| formula | system | method | average QTAIM charge of the Ti atoms directly bonded to it before the impulse [e] |
|---|---|---|---|
| (100) surface of TiN, initially bare, where 1.4 N per nm² are each replaced by 2 O | recoil ejection of TiO from the surface, kick along the outward normal to the group TiO as a whole with ligands that it shared with its neighbours, which has 4 Ti-N and 4 O-Ti bonds to the surface and whose Ti lies 2.24 Å below the highest atom, 0.71 nm² cell at 0 K | DFT-r2SCAN | 1.83 |